Task: estimate the r²SCAN-L result for Co5PdCu2O2 [I4/mmm] (remark: doubtful: it includes the strain energy of another functional's geometry).
Answer: E_mix (ref. Pd3CuO and Co3CuO, both Pm-3m) -13.43 meV atom⁻¹